the gas-phase ion-pair formation e⁻ + BH2(CF3) → BH(CF3)⁺ + H⁻ + e⁻
functional: B2GP-PLYP-D3(BJ)//ωB97X-D3(BJ)
remark: not checked against measurements
thermochemical threshold energy at 0 K: 12.86 eV

gas-phase ion-pair formation e⁻ + CH2NMe2 → MeN=CH2⁺ + CH3⁻ + e⁻, parent molecule: dimethylaminomethyl radical
functional: r2SCAN-D4//ωB97X-D3(BJ)
remark: not checked against measurements
thermochemical threshold energy at 0 K: 9.71 eV